MgCdO2 (space group R3m), at 4 GPa by r²SCAN (remark: without LO-TO splitting) => highest zone-center phonon 599 cm⁻¹
CaCuTeF (space group P4/nmm), +0.75% (001) biaxial strain by PBEsol => volume 18.4 Å³ per atom